Relaxed structures from a DFT study of these cases:
- triisobutylaluminium adsorbed on a full inhibitor layer of aniline (bound by aniline → C6H6N* + ½ H2; 1.9 per nm²) on bare Ru(0001)
- the reaction [C6H6N]* + Al(iBu)3 → iBu* + [C6H6N]Al(iBu)2* (Al(iBu)3 = triisobutylaluminium) at a full inhibitor layer of aniline (bound by aniline → C6H6N* + ½ H2; 1.9 per nm²) on bare Ru(0001)
- the reaction Al(iBu)3 → C12H26Al* + H* (by C-H scission; Al(iBu)3 = triisobutylaluminium) at a full inhibitor layer of aniline (bound by aniline → C6H6N* + ½ H2; 1.9 per nm²) on bare Ru(0001)
- the reaction Al(iBu)3 → Al(iBu)2* + iBu* (Al(iBu)3 = triisobutylaluminium) at a full inhibitor layer of aniline (bound by aniline → C6H6N* + ½ H2; 1.9 per nm²) on bare Ru(0001)
- triisobutylaluminium adsorbed on a full inhibitor layer of aniline (bound by aniline → C6H6N* + ½ H2; 1.9 per nm²), less one molecule per cell, on bare Ru(0001)
- the reaction Al(iBu)3 → Al(iBu)2* + iBu* (Al(iBu)3 = triisobutylaluminium) at a full inhibitor layer of aniline (bound by aniline → C6H6N* + ½ H2; 1.9 per nm²), less one molecule per cell, on bare Ru(0001)

They can include metastable forms and reference structures, such as a clean host or a free molecule. Learned potentials proposed many of the starting structures, and made any amorphous part.

A slab (AlC24H39N2Ru100), relaxed in r2SCAN+rVV10 with the first 50 atoms held:
166
Lattice="13.485 0 0 -6.7425 11.6784 0 0 0 27.5" pbc="T T F"
Ru 0 1.557 6
Ru 2.697 1.557 6
Ru 5.394 1.557 6
Ru 8.091 1.557 6
Ru 10.788 1.557 6
Ru -1.349 3.893 6
Ru 1.348 3.893 6
Ru 4.045 3.893 6
Ru 6.742 3.893 6
Ru 9.439 3.893 6
Ru -2.697 6.229 6
Ru 0 6.229 6
Ru 2.697 6.229 6
Ru 5.394 6.229 6
Ru 8.091 6.229 6
Ru -4.046 8.564 6
Ru -1.349 8.564 6
Ru 1.348 8.564 6
Ru 4.045 8.564 6
Ru 6.742 8.564 6
Ru -5.394 10.9 6
Ru -2.697 10.9 6
Ru 0 10.9 6
Ru 2.697 10.9 6
Ru 5.394 10.9 6
Ru 1.348 0.779 8.126
Ru 4.045 0.779 8.126
Ru 6.742 0.779 8.126
Ru 9.439 0.779 8.126
Ru 12.136 0.779 8.126
Ru 0 3.114 8.126
Ru 2.697 3.114 8.126
Ru 5.394 3.114 8.126
Ru 8.091 3.114 8.126
Ru 10.788 3.114 8.126
Ru -1.349 5.45 8.126
Ru 1.348 5.45 8.126
Ru 4.045 5.45 8.126
Ru 6.742 5.45 8.126
Ru 9.439 5.45 8.126
Ru -2.697 7.786 8.126
Ru 0 7.786 8.126
Ru 2.697 7.786 8.126
Ru 5.394 7.786 8.126
Ru 8.091 7.786 8.126
Ru -4.046 10.121 8.126
Ru -1.349 10.121 8.126
Ru 1.348 10.121 8.126
Ru 4.045 10.121 8.126
Ru 6.742 10.121 8.126
Ru -0.02 1.565 10.24
Ru 10.788 1.564 10.227
Ru -1.34 3.891 10.239
Ru 1.348 3.9 10.238
Ru 6.745 3.879 10.245
Ru -2.705 6.231 10.243
Ru 0.014 6.223 10.245
Ru 5.392 6.228 10.229
Ru -1.347 8.553 10.247
Ru -5.383 10.896 10.244
Ru -2.696 10.905 10.236
Ru 5.387 10.912 10.243
Ru 5.396 1.548 10.269
Ru 2.693 1.561 10.268
Ru 8.095 1.552 10.26
Ru 4.055 3.89 10.252
Ru 9.441 3.898 10.258
Ru 2.702 6.233 10.256
Ru 8.088 6.234 10.268
Ru -4.05 8.568 10.267
Ru 1.352 8.568 10.252
Ru 4.043 8.56 10.251
Ru 6.747 8.552 10.267
Ru -0.001 10.906 10.256
Ru 2.701 10.908 10.251
Ru 1.323 0.838 12.282
Ru 9.485 0.782 12.288
Ru 0.021 3.13 12.312
Ru 2.665 3.132 12.286
Ru 5.408 3.115 12.299
Ru 8.152 3.094 12.284
Ru 10.811 3.109 12.31
Ru 1.319 5.429 12.318
Ru 4.034 5.433 12.332
Ru 6.784 5.396 12.333
Ru 9.492 5.42 12.296
Ru -1.347 5.489 12.291
Ru -2.661 7.741 12.301
Ru 0.041 7.74 12.289
Ru 2.655 7.815 12.308
Ru 5.385 7.807 12.324
Ru -4.023 10.136 12.323
Ru -1.306 10.067 12.333
Ru 1.394 10.098 12.278
Ru 4.01 10.13 12.288
Ru 6.716 10.148 12.284
Ru 12.17 0.739 12.355
Ru 4.043 0.823 12.362
Ru 6.802 0.785 12.352
Ru 8.114 7.789 12.365
C 6.335 11.663 14.139
H 6.665 10.554 14.171
H 0.553 0.523 14.305
C 5.591 4.778 14.42
C 4.317 6.884 14.444
C 6.81 6.951 14.441
C -2.452 9.549 14.423
C 3.159 0.039 14.513
C 4.402 0.723 14.501
N 6.8 0.676 14.488
Al -0.667 4.461 14.526
C 4.325 5.455 14.475
C 6.822 5.504 14.477
C 5.535 7.645 14.453
N 7.957 7.689 14.494
C -1.176 10.198 14.485
C -3.684 10.288 14.48
C -1.103 11.649 14.455
H 7.589 0.071 14.72
H 5.626 3.721 14.697
H 3.399 7.391 14.741
H -2.488 8.486 14.673
H 10.257 0.237 14.84
H 2.304 0.611 14.848
H 8.736 7.087 14.763
H -0.311 9.649 14.846
H 4.461 1.722 14.916
H 3.472 4.932 14.884
H 7.707 5.009 14.852
H 5.532 8.636 14.891
H -4.563 9.791 14.879
H 9.741 5.005 14.957
H 10.857 2.841 15.081
H 1.619 5.574 15.114
H 4.113 10.271 15.056
C 12.327 0.148 15.481
H 2.527 3.127 15.489
C 4.16 11.29 15.466
C 11.298 3.706 15.601
H 12.274 1.226 15.665
H 0.938 2.419 15.727
C 0.759 5.225 15.706
C 10.168 4.687 15.931
H -2.103 6.49 16
C 1.743 2.957 16.24
H 8.632 3.17 16.19
H 0.342 6.14 16.152
H -1.782 3.311 16.548
H 6.471 10.103 16.473
H 3.741 11.262 16.476
C -2.807 5.94 16.634
C 6.398 11.187 16.61
H -6.069 11.585 16.64
C 9.066 4.009 16.743
C 1.241 4.281 16.816
H -3.624 6.618 16.899
H 2.153 2.303 17.015
H 8.261 4.701 17.011
H 3.203 5.163 17.13
H 0.377 4.046 17.454
H -2.281 5.678 17.558
H 5.935 11.374 17.581
H 9.482 3.612 17.674
C 2.305 4.924 17.707
H 1.935 5.856 18.141
H 2.601 4.261 18.525
